Calculated properties

clean AlN(10-10), ordered monolayer of the phosphonic acid C6H7O3P (R-PO(OH)2 → RPO3H* + H*, R = phenyl, H* on a surface anion), 4.32 molecules per square nanometre, with 2 in the computational cell
functional: rev-vdW-DF2
remark: protons moved, so the layer isn't quite the equation's product; the molecules pull a cation off the surface, and may etch it
average number of molecule–surface bonds: 2.5 per molecule
average O–Al bond length (molecule–surface): 1.78 Å

4H-polytype SiC(0001) with every topmost Si atom bearing one OH, ordered monolayer of the silanetriol C12H12O3Si (O-H* + R-Si(OH)3 → O-Si(OH)2R* + H2O, R = biphenyl-4-yl), 4.07 molecules per square nanometre, with 2 in the computational cell
functional: rev-vdW-DF2
remark: on the hexagonally stacked one of this polytype's two terraces; the silanes aren't cross-linked
average number of molecule–surface bonds: 1 per molecule
average Si–O bond length (molecule–surface): 1.64 Å

unmodified copper (100), ordered monolayer of the phosphonic acid C6H2F5O3P (R-PO(OH)2 → RPO3H* + ½ H2, R = pentafluorophenyl), 3.16 molecules per square nanometre, with 2 in the computational cell
functional: rev-vdW-DF2
average number of molecule–surface bonds: 3.5 per molecule
average O–Cu bond length (molecule–surface): 2.21 Å

bare Pt(111), ordered monolayer of the sulfonic acid C6H6O3S (R-SO3H → RSO3* + ½ H2, R = phenyl), 4.28 molecules per nm², 2 per cell
functional: rev-vdW-DF2
remark: includes a rearrangement of the surface
average number of molecule–surface bonds: 3 per molecule
average O–Pt bond length (molecule–surface): 2.29 Å